Calculated properties

LiMnAs (P4/nmm) by HSE (remark: not the ground state; doubtful: the result may owe much to the strain of another method's geometry) => net magnetization 1.36 Bohr magnetons per atom
Cr4ZrSe8 (P-3m1) by mBEEF => net magnetization 0.89 Bohr magnetons per atom
VNbO4 (Cmm2), 120-degree spiral spin configuration by LDA+U => net magnetization 0.00 Bohr magnetons per atom
TaNbRuCo3 (R3m), +0.8% biaxial strain in the (11-20) plane by r²SCAN (remark: doubtful) => net magnetization 0.83 Bohr magnetons per atom